Calculations on an S vacancy with added N near the interface of amorphous Al2O3 on monolayer MoS2 (1.5 Å into the monolayer MoS2 from interface 1) with HISS (remark: one site in one model; not checked against measurements) yield a binding energy of N relative to a free N atom (positive if bound), charge state +1 before and after binding of 5.45 eV, a binding energy of N relative to a free N atom (positive if bound), charge state 0 before and after binding of 5.44 eV, an Eb relative to an isolated N atom (positive if bound), EF at the valence-band maximum of monolayer MoS2 of 5.45 eV, a ΔEb (positive if bound) vs. a free N atom, EF = (E_VBM + E_CBM)/2 of monolayer MoS2 of 5.66 eV and a binding energy of N relative to the free atom (positive = bound), Fermi energy at the conduction band edge of monolayer MoS2 of 5.55 eV.